Computed values

Formula, Space group, System, Functional, Remark, Result
am-Al2O3 with a surface F concentration of 7.2 at./nm², -, "F atom (in a molecule with no bond to the surface; bonded to Cl; one of 2 alike) of intact adsorbed ClF3, θ = 0.90 nm⁻²", HSE06 ΔSCF on r2SCAN+rVV10 geometries, "its lab check passed, but had no case like this; one small patch, and a learned potential made the glass; the surface is metastable, as it has a lower form; partly dissociated, with a bond stretched by over 18%; a bond of the surface opens; less sure, as electrons probably drifted into a level that the hole pulls down", F 1s XPS binding energy referred to the vacuum level of the surface before adsorption and calibrated to a single measured peak 694.15 eV
non-crystalline InGaZnO4 with 6.9 surface OH per nm², -, "reaction O-BCl2* + H2O → O-BCl(OH)* + HCl (co-reactant's ligand exchange; following O-H* + BCl3 → O-BCl2* + HCl; the grafted B is bonded to one O and one OH of the surface), lateral cell area of 1.16 nm²", rev-vdW-DF2//r2SCAN+rVV10, not checked against measurements; one patch of a glass that a learned potential made, "adsorption energy before reaction (negative if bound) -0.92 eV; reaction energy after desorption of the gaseous product, relative to the separated reactants -0.02 eV; best-site reaction energy including product desorption, from separated reactants to separated products (best of the sites found) -0.14 eV"
OC(O)CC(O)CF2O* → CF2C(O)CC(O)O* + O* on Cu(111), -, -, RPBE//rev-vdW-DF2, -, transition-state energy relative to the adsorbed reactant 1.30 eV
"cleavage of chlorine from surface-bound SiClCH3, with SiCH3 and Cl both staying adsorbed, on tetragonal MoSi2(112) terminated by silicon", -, -, harmonic transition-state theory on optB88-vdW//rev-vdW-DF2, the same calculation in rev-vdW-DF2 missed its lab check on barriers, "log10(k_1/s⁻¹), forward step, T = 200 °C 9.0; log10(k_1/s⁻¹), forward step, T = 300 °C 9.6; log10(k_1/s⁻¹), forward step, T = 400 °C 10.0"
wurtzite GaN, P63mc, "Li on Ga's site, charge -1, spin 1/2, about C3v symmetry, nucleus: Ga with 4 N at 1.88 to 1.97 Å, 3.87 Å from the atom with the most spin, mean of 6 alike", r2SCAN on HSE06 geometries, -, C_Q(⁶⁹Ga) -20.5 MHz; net unpaired spin inside the atomic Voronoi polyhedron -0.001 electrons
amorphous In-Ga-Zn oxide (In:Ga:Zn = 1:1:4), -, "Ga atom (bonded to 4 O at 1.81 to 1.87 Å) (the higher in coupling of 2 such), defect-free, quenched sample 3", r2SCAN meta-GGA, such values missed their lab check; a learned potential made the glass, nuclear quadrupole coupling constant C_Q of ⁷¹Ga -9.9 MHz; quadrupole asymmetry parameter η 0.31
β-Si3N4, -, substitutional cerium impurity at the silicon site (CeSi), DD-RSH-CAM, not checked against measurements, "ZPL energy for hole capture by the -1 charge state 3.78 eV; reorganisation energy λ for hole capture by a centre of charge -1 0.85 eV; ⟨ħω⟩ (h⁺ capture, initial q = -1) 104 meV; lower bound on the Huang–Rhys factor S for hole capture in charge state -1 8.2; classical hole capture barrier (q = -1) 2.53 eV; PL peak position for radiative hole capture by the -1 charge state 2.93 eV"
"O-vacancy defect near the SiO2/Si(001) interface, structure 2", -, "1.4 Å into the amorphous SiO2 from interface 1, total charge 0, reaction: Si-Si + H2O → Si-OH + H-Si", r2SCAN meta-GGA, one path at one site in one model; not checked against measurements, barrier height for the reverse reaction 2.30 eV
the gas-phase reaction Al(Me-amd)(C2H5)2 → AlH(Me-amd)(C2H5) + C2H4, -, "Me-amd: N,N'-dimethylacetamidinate", CCSD(T)//PBE0-D3(BJ), the same calculation in ωB97M-V missed its lab check on main-group barriers, single-step activation enthalpy at 298 K 204.6 kJ/mol
β-Ga2O3 (C2/m) with Si on 4.17% of the Ga sites (1.6×10²¹ cm⁻³), -, "periodic array of neutral dopants, site beside 4 O, at the undoped r2SCAN lattice, site symmetry m, no spin-orbit coupling", TASK on r2SCAN geometries, not checked against measurements, "E_F relative to the CB edge (undoped host, equal number of excess electrons, jellium countercharge) 1.288 eV"
GaAs (F-43m) with Ge on 3.12% of the As sites (6.9×10²⁰ cm⁻³), -, "periodic array of neutral dopants, at the undoped r2SCAN lattice, no spin-orbit coupling", LAK on r2SCAN geometries, not checked against measurements, folding-corrected band slope dE/dk at the Fermi surface relative to the undoped band's 1.01; fraction of spectral weight remaining in the unfolded band at the Fermi surface (FS) 86 %; Ge character of the band at the Fermi surface 7.9 %; replaced-atom character of the undoped band at the Fermi surface 2.2 %
quartz (SiO2), #154, "substitutional nitrogen impurity at the oxygen site next to a copper interstitial (N_O–Cu_i), ground-state structure at each charge state q", DD-r2SCAN, not checked against measurements, "algebraically smallest eigenvalue of P_ij, the elastic dipole tensor, in the 0 charge state (positive if the crystal expands) 1.6 eV; P_2 (q = 0), elastic dipole tensor eigenvalue with P_1 ≤ P_2 ≤ P_3 (positive for expansion) 4.3 eV; largest principal value of the elastic dipole tensor in charge state 0 (positive for lattice expansion) 5.7 eV"
a-InGaO (In:Ga = 1:2), -, "Ga atom (neighbours O at 1.89, 1.91 and 2.02 Å; H at 1.79 Å; nearest metal In at 2.79 Å; 1.54 Å from the defect) at an O vacancy holding one H (charge -1; as H on metal; the missing O was bonded to 2 In and 1 Ga; nearest metals Ga at 1.5 Å, In at 2.0 Å, In at 2.4 Å, Ga at 3.0 Å and Ga at 3.4 Å)", LAK ΔSCF on r2SCAN geometries, "not checked against measurements; a learned potential made the glass; metals trap two of the electrons, and in HSE06 such forms are almost never as stable as charge +1; without the cell's charged background, about 0.2 eV higher per unit of positive charge", Ga 2p binding energy relative to the average for gallium in the defect-free film -0.56 eV
Pt_1 on Al(111), -, -, DFT (PBEsol), the same calculation in r2SCAN+rVV10 missed its lab check on barriers, E_a for hopping along the fast-diffusion direction 0.067 eV; energy barrier for the exchange mechanism with a surface atom 0.427 eV
Ni2TiSn, #225, geometry optimized at the r²SCAN level, PBEsol + Boltzmann transport with a constant relaxation time, the same calculation in r2SCAN missed its lab check on Hall coefficients for a constant mean free path; the lattice has imaginary phonons at 295 K in one or more functionals, "ordinary R_H at 295 K (low-field limit, negative if electron-like) 1.75 ×10⁻¹⁰ m³/C"
the reaction CH2CHCH2* + O* → CH2CCH2* + OH* on Mo(111), -, -, r2SCAN+rVV10//rev-vdW-DF2, not checked against measurements, "surface reaction energy ΔE, each adsorbate in its own cell 0.52 eV"